Calculated properties

Crystal & System & Functional & Remark & net Sc growth per cycle at 300 °C [atoms/nm²] \\
\hline
thermal ALD of Al3Sc on Al/Sc-terminated Al3Sc(111) from Sc(acac)3, then AlH(CH3)2 & doses: 10 Pa for 2 s then 100 Pa for 10 s, with 5 s purges, acac: acetylacetonate & a mean-field microkinetic model on rev-vdW-DF2 (worse than guessing on published processes) & this model missed its lab check; the model has no sink for the precursor's carbon, so any that stays limits growth; the cycles deposit an excess of the co-reactant's metal, with solid C favoured; the co-reactant alone keeps depositing its own metal & 0.00 \\